Task: estimate the DD-RSH-CAM with spin-orbit coupling result for tetragonal CsN3 in I4/mcm.
Answer: calculated excess of the least direct gap over the band gap by DD-RSH-CAM 0.04 eV

Task: estimate the DD-RSH-CAM with spin-orbit coupling result for Rb2SbBrCl4 in Cm.
Answer: calculated excess of the least direct gap over the band gap by DD-RSH-CAM 0.26 eV

Q: What does DD-RSH-CAM with spin-orbit coupling give for GeCl2 in Pnma?
A: The calculated excess of the least direct gap over the band gap by DD-RSH-CAM is 0.07 eV.

Q: What does DD-RSH-CAM with spin-orbit coupling give for InTlBrCl in P21/m?
A: The calculated excess of the least direct gap over the band gap by DD-RSH-CAM is 0.17 eV.

Q: What does DD-RSH-CAM with spin-orbit coupling give for SnRb2Sb2 in Ibam?
A: The calculated excess of the least direct gap over the band gap by DD-RSH-CAM is 0.12 eV.

Q: What does DD-RSH-CAM give for rock-salt NaCl in Fm-3m?
A: The calculated excess of the least direct gap over the band gap by DD-RSH-CAM is 0.00 eV.

Q: What does DD-RSH-CAM with spin-orbit coupling give for BaLiAs in P-6m2?
A: The calculated excess of the least direct gap over the band gap by DD-RSH-CAM is 0.00 eV.

Task: estimate the DD-RSH-CAM with spin-orbit coupling result for PtNa2H4 in I4/mmm.
Answer: calculated excess of the least direct gap over the band gap by DD-RSH-CAM 0.00 eV

Q: What does DD-RSH-CAM with spin-orbit coupling give for chalcopyrite ZnGeP2?
A: The calculated excess of the least direct gap over the band gap by DD-RSH-CAM is 0.09 eV.

Task: estimate the DD-RSH-CAM result for CaBe2F6 in P2.
Answer: calculated excess of the least direct gap over the band gap by DD-RSH-CAM 0.09 eV

Task: estimate the DD-RSH-CAM with spin-orbit coupling result for Zn2TeS in P-4m2.
Answer: calculated excess of the least direct gap over the band gap by DD-RSH-CAM 0.00 eV

Q: What does DD-RSH-CAM with spin-orbit coupling give for CsAlC2N4 in I4/mcm?
A: The calculated excess of the least direct gap over the band gap by DD-RSH-CAM is 0.14 eV.

Task: estimate the DD-RSH-CAM with spin-orbit coupling result for Li2HfS3 in Immm.
Answer: calculated excess of the least direct gap over the band gap by DD-RSH-CAM 0.06 eV

Q: What does DD-RSH-CAM with spin-orbit coupling give for Rb2BaCaBr6 in Fm-3m?
A: The calculated excess of the least direct gap over the band gap by DD-RSH-CAM is 0.00 eV.

Task: estimate the DD-RSH-CAM with spin-orbit coupling result for Ge2SeS in P63mc.
Answer: calculated excess of the least direct gap over the band gap by DD-RSH-CAM 0.44 eV

Task: estimate the DD-RSH-CAM result for Na2CN2 in C2/m.
Answer: calculated excess of the least direct gap over the band gap by DD-RSH-CAM 0.22 eV